First-principles data

PBE+D3(BJ) predicts that SnPtS<sub>4</sub> (No. 12) (remark: doubtful) has a hole effective mass m<sub>h</sub>* harmonically averaged over directions of 0.596 m₀.
PBE+D3 predicts that InGa<sub>3</sub>Te<sub>4</sub> (No. 156) (remark: doubtful: the gap is so narrow that the bands may be inverted) has a hole effective mass m<sub>h</sub>* harmonically averaged over directions of 0.088 m₀.
AM05 predicts that SiGe3C4 (P-43m) (+2% uniaxial strain along [001]) has a hole effective mass m<sub>h</sub>* harmonically averaged over directions of 0.474 m₀.
GLLB-SC gives NaBiSn2O6 (P4mm) (at 4.5 GPa) (remark: doubtful) a hole effective mass m<sub>h</sub>* harmonically averaged over directions of 2.327 m₀.
GGA-PBE gives Y<sub>2</sub>Al<sub>5</sub>BN<sub>8</sub> (No. 156) a hole effective mass m<sub>h</sub>* harmonically averaged over directions of 0.908 m₀.
r²SCAN predicts that Pb<sub>2</sub>TeO<sub>5</sub> (No. 12) has a hole effective mass m<sub>h</sub>* harmonically averaged over directions of 1.480 m₀.
GGA-PBE gives LaBi<sub>2</sub>FeO<sub>6</sub> (No. 146) (remark: doubtful) a hole effective mass m<sub>h</sub>* harmonically averaged over directions of 1.993 m₀.
GGA-PBEsol predicts that AuBiF<sub>4</sub> (No. 65) (remark: doubtful) has a hole effective mass m<sub>h</sub>* harmonically averaged over directions of 2.499 m₀.
GGA-PBEsol gives Sr3Ti2SnO9 (P4/mmm) (+2.4% uniaxial strain along [100], other dimensions held) (remark: doubtful) a hole effective mass m<sub>h</sub>* harmonically averaged over directions of 1.196 m₀.
GGA-PBE predicts that a two-dimensional (2D) nanosheet of GeTe has a hole effective mass m<sub>h</sub>* harmonically averaged over directions of 0.145 m₀.
GGA-PBE gives Ca<sub>6</sub>GaN<sub>5</sub> (No. 193) (remark: doubtful) a hole effective mass m<sub>h</sub>* harmonically averaged over directions of 2.344 m₀.
GGA-PBE predicts that ZrSiO<sub>4</sub> (No. 44) (applied [100]–[001] shear of +3.6%) (remark: doubtful) has a hole effective mass m<sub>h</sub>* harmonically averaged over directions of 2.946 m₀.